Simulation summary

When a Ni monomer on Co(0001) is calculated with r2SCAN+rVV10 (remark: this method missed its lab check on metal adatoms), the energy of adsorption from the free atom (negative for stable adsorption) is -3.783 eV.

When one Ru adatom on strained Cu(110) (ε_xx = ε_yy = +1.5%) is calculated with r2SCAN+rVV10 (remark: this method missed its lab check on metal adatoms; the adatom is metastable, as it's lower once it enters or rearranges the surface), the energy of adsorption from the free atom (negative for stable adsorption) is -4.442 eV.

We ran RPBE on a single Mo adatom on one layer of pseudomorphic Ru on Ir(111) (remark: the same calculation in r2SCAN+rVV10 missed its lab check on metal adatoms; the added element's arrangement is assumed) and found that its energy of adsorption from the free atom (negative for stable adsorption) is -5.283 eV.

When a lone Ru adatom on the Ga-alloyed Ta(110) surface, with Ga in 25% of top-layer sites is calculated with RPBE (remark: the same calculation in r2SCAN+rVV10 missed its lab check on metal adatoms; the added element's arrangement is assumed), the energy of adsorption from the free atom (negative for stable adsorption) is -6.155 eV.

When a single Mo adatom on Mo(110) with Mg in a quarter of its top layer is calculated with RPBE (remark: the same calculation in r2SCAN+rVV10 missed its lab check on metal adatoms; the added element's arrangement is assumed), the energy of adsorption from the free atom (negative for stable adsorption) is -4.809 eV.

We ran r2SCAN+rVV10 on a lone Cu adatom on the Ti-alloyed Ru(0001) surface, with Ti in 25% of top-layer sites (remark: this method missed its lab check on metal adatoms; the added element's arrangement is assumed) and found that its energy of adsorption from the free atom (negative for stable adsorption) is -3.863 eV.

When a lone Cu adatom on the Sb-alloyed W(110) surface, with Sb in 25% of top-layer sites is calculated with RPBE (remark: the same calculation in r2SCAN+rVV10 missed its lab check on metal adatoms; the added element's arrangement is assumed), the energy of adsorption from the free atom (negative for stable adsorption) is -2.619 eV.

We ran RPBE on a single Rh adatom on a pseudomorphic Ru bilayer on Rh(111) (remark: the same calculation in r2SCAN+rVV10 missed its lab check on metal adatoms; the added element's arrangement is assumed) and found that its energy of adsorption from the free atom (negative for stable adsorption) is -4.416 eV.